r2SCAN with HSE06 band edges + a polaron self-interaction correction run on ordered In0.25Al0.75P [#215], Al-site Ca, alloy with ordered site occupancies, growth conditions best suited to forming the defect, μ_Ca − μ_Ca(elemental) = -2.4 eV, μ_Al − μ_Al(elemental) = -1.25 eV (remark: not converged with the cell's size; not checked against measurements) finished: defect formation energy at the valence band maximum (q = 0) = 2.51 eV
r2SCAN with HSE06 band edges run on ordered AlSb0.125As0.875 [#216], interstitial Ag, chemically ordered alloy, growth conditions giving the lowest formation energy, Δμ(Ag) = 0 eV with respect to elemental Ag (remark: a lower state may be missing; the defect may not keep this charge in a larger cell; not checked against measurements) finished: defect formation energy at the valence band maximum (q = +2) = 1.48 eV
r2SCAN+rVV10 with HSE06 band edges run on zinc telluride, interstitial P, at the chemical-potential limit giving the lowest formation energy, Δμ(P) = 0 eV (elemental reference) (remark: a lower state may be missing; an unsure finite-size correction; not checked against measurements) finished: defect formation energy at the valence band maximum (q = +3) = 2.80 eV
r2SCAN with HSE06 band edges run on Al7 B1 N8 [#8], B-site Ir, alloy with ordered site occupancies, growth conditions best suited to forming the defect, μ_Ir − μ_Ir(elemental) = 0 eV, μ_B − μ_B(elemental) = -1.72 eV (remark: the host itself is unstable; the chemical potentials are unsure; not converged with the cell's size; an unsure finite-size correction; not checked against measurements) finished: defect formation energy at the valence band maximum (q = +3) = -0.51 eV, defect formation energy at the valence band maximum (q = -4) = 19.21 eV
HSE06 run on ordered AlSb0.75As0.25 [#215], As-site B, ordered alloy, elemental reference states for all atomic chemical potentials (remark: not converged with the cell's size; not checked against measurements) finished: defect formation energy at the valence band maximum (q = 0) = 3.83 eV
r2SCAN+rVV10 with HSE06 band edges run on 2H-molybdenum diselenide [#194], Mo-site Sr, dopant-favourable growth limit, (Δμ_Sr, Δμ_Mo) = (-4.74, -2.27) eV with respect to the elements (remark: not converged with the cell's size; not checked against measurements) finished: defect formation energy at the valence band maximum (q = -1) = 5.75 eV, formation energy (E_F = E_g/2) = 5.06 eV
r2SCAN with HSE06 band edges run on zinc-blende ZnSe [F-43m], interstitial Au, in the growth that favours it most, with chemical potentials relative to the elements of 0 eV for Au (remark: a lower state may be missing; not checked against measurements) finished: defect formation energy at the valence band maximum (q = +1) = 0.88 eV, defect formation energy at the valence band maximum (q = -1) = 5.67 eV, formation energy (E_F = E_g/2) = 2.09 eV
HSE06 run on ordered Hf0.5Zr0.5O2 [#4], interstitial Fe, ordered alloy, elemental reference states for all atomic chemical potentials (remark: a lower state may be missing; an unsure finite-size correction; a hybrid suits this metal reservoir poorly; not checked against measurements) finished: defect formation energy at the valence band maximum (q = +5) = -6.61 eV
r2SCAN with HSE06 band edges run on ordered Ga0.25Al0.75P [#215], interstitial Fe, chemically ordered alloy, growth conditions giving the lowest formation energy, Δμ(Fe) = -0.09 eV with respect to elemental Fe (remark: a lower state may be missing; an unsure finite-size correction; not checked against measurements) finished: defect formation energy at the valence band maximum (q = +3) = 0.35 eV
HSE06 run on wurtzite beryllia [#186], interstitial Cr, chemical potentials referenced to the elemental phases (remark: a lower state may be missing; the guest may have taken a host atom's site; a hybrid suits this metal reservoir poorly; not checked against measurements) finished: defect formation energy at the valence band maximum (q = -1) = 18.48 eV, defect formation energy at the valence band maximum (q = -2) = 26.56 eV
r2SCAN with HSE06 band edges run on zinc-blende ZnS, S-site Sn, dopant-favourable growth limit, (Δμ_Sn, Δμ_S) = (0, -1.97) eV with respect to the elements (remark: an unsure finite-size correction; not checked against measurements) finished: defect formation energy at the valence band maximum (q = +4) = -0.32 eV, defect formation energy at the valence band maximum (q = +3) = 0.22 eV
r2SCAN with HSE06 band edges run on ordered Ga0.75Al0.25P [#215], Ga-site Na, alloy with ordered site occupancies, growth conditions best suited to forming the defect, μ_Na − μ_Na(elemental) = -0.71 eV, μ_Ga − μ_Ga(elemental) = -0.74 eV (remark: an unsure finite-size correction; not checked against measurements) finished: defect formation energy at the valence band maximum (q = +4) = 3.71 eV
r2SCAN with HSE06 band edges run on rhombohedral perovskite lanthanum aluminum oxide, Al-site In, dopant-favourable growth limit, (Δμ_In, Δμ_Al) = (-0.02, -4.11) eV with respect to the elements (remark: not checked against measurements) finished: defect formation energy at the valence band maximum (q = 0) = 1.45 eV, formation energy (E_F = E_g/2) = 1.45 eV
HSE06 run on BN [F-43m], Pt on B's site, with the pure elements as reservoirs (remark: not converged with the cell's size; a hybrid suits this metal reservoir poorly; not checked against measurements) finished: defect formation energy at the valence band maximum (q = -3) = 26.98 eV
r2SCAN+rVV10 with HSE06 band edges run on ordered Mg0.75Cd0.25Te [#215], Cd-site vanadium, alloy with ordered site occupancies, growth conditions best suited to forming the defect, μ_V − μ_V(elemental) = -0.25 eV, μ_Cd − μ_Cd(elemental) = 0 eV (remark: not checked against measurements) finished: defect formation energy at the valence band maximum (q = +2) = 0.34 eV, defect formation energy at the valence band maximum (q = +1) = -0.01 eV, defect formation energy at the valence band maximum (q = 0) = 1.19 eV, defect formation energy at the valence band maximum (q = -1) = 4.03 eV, formation energy (E_F = E_g/2) = 1.19 eV
r2SCAN with HSE06 band edges run on ordered ZnSe0.25S0.75 [#215], Zn-site Pt, alloy with ordered site occupancies, growth conditions best suited to forming the defect, μ_Pt − μ_Pt(elemental) = -0.2 eV, μ_Zn − μ_Zn(elemental) = -1.07 eV (remark: an unsure finite-size correction; not checked against measurements) finished: defect formation energy at the valence band maximum (q = +3) = 1.99 eV
HSE06 run on indium gallium zinc oxide [#160], In-site Ba, chemical potentials referenced to the elemental phases (remark: not checked against measurements) finished: defect formation energy at the valence band maximum (q = +1) = 0.67 eV
r2SCAN+rVV10 with HSE06 band edges + a hydrogenic model with r2SCAN's band mass run on arsenic(III) selenide [#12], interstitial Al, at the chemical-potential limit giving the lowest formation energy, Δμ(Al) = -2.17 eV (elemental reference) (remark: a lower state may be missing; not checked against measurements) finished: defect formation energy at the valence band maximum (q = 0) = 1.73 eV
r2SCAN with HSE06 band edges run on Aurivillius-phase SBT [#36], O-site C, 8b site, 1-fold coordinated by Ta, average neighbour distance 1.89 Å, at the chemical potentials giving the lowest formation energy, μ_C = -0.5 eV and μ_O = -2.25 eV referenced to the elements (remark: a lower state may be missing; not checked against measurements) finished: defect formation energy at the valence band maximum (q = +4) = -6.65 eV, defect formation energy at the valence band maximum (q = 0) = 5.45 eV, defect formation energy at the valence band maximum (q = -2) = 10.64 eV
r2SCAN with HSE06 band edges run on InAlP2 [P-4m2], Ni on Al's site, in the growth that favours it most, with chemical potentials relative to the elements of -0.66 eV for Ni and -1.19 eV for Al (remark: not converged with the cell's size; the defect may not keep this charge in a larger cell; not checked against measurements) finished: defect formation energy at the valence band maximum (q = +2) = 1.84 eV
r2SCAN with HSE06 band edges run on CuAu-I Ga0.5Al0.5As, Ga-site Sr, alloy with ordered site occupancies, growth conditions best suited to forming the defect, μ_Sr − μ_Sr(elemental) = -2.57 eV, μ_Ga − μ_Ga(elemental) = -0.8 eV (remark: not converged with the cell's size; not checked against measurements) finished: defect formation energy at the valence band maximum (q = 0) = 2.90 eV, defect formation energy at the valence band maximum (q = -1) = 3.43 eV, formation energy (E_F = E_g/2) = 2.50 eV
r2SCAN with HSE06 band edges run on ferroelectric LiNbO3 [R3c], Pd on Nb's site, in the growth that favours it most, with chemical potentials relative to the elements of -0.08 eV for Pd and -7.72 eV for Nb (remark: not checked against measurements) finished: defect formation energy at the valence band maximum (q = -5) = 20.14 eV, formation energy (E_F = E_g/2) = 2.01 eV
r2SCAN+rVV10 with HSE06 band edges run on α-germanium monotelluride [#160], Ge-site Ir, dopant-favourable growth limit, (Δμ_Ir, Δμ_Ge) = (-1.45, -0.08) eV with respect to the elements (remark: the defect may not keep this charge in a larger cell; not checked against measurements) finished: defect formation energy at the valence band maximum (q = -4) = 4.51 eV, defect formation energy at the valence band maximum (q = -5) = 5.53 eV
r2SCAN with HSE06 band edges run on ordered Mg0.125Zn0.875Se [#216], Zn-site As, ordered alloy, 4-fold Se-coordinated 4b site, mean host bond length 2.47 Å, optimal growth conditions for incorporation on this site, μ(As) = 0 eV and μ(Zn) = -1.47 eV with respect to the elements (remark: the defect may not keep this charge in a larger cell; an unsure finite-size correction; not checked against measurements) finished: defect formation energy at the valence band maximum (q = +3) = 0.41 eV